First-principles data

Crystal, Symmetry, Theory, Result
PtPdCo2, P-6m2, r2SCAN, net spin moment 1.16 μ_B/atom
Ti2TaO6, C2/m, r2SCAN+U, E_f -3.21 eV atom⁻¹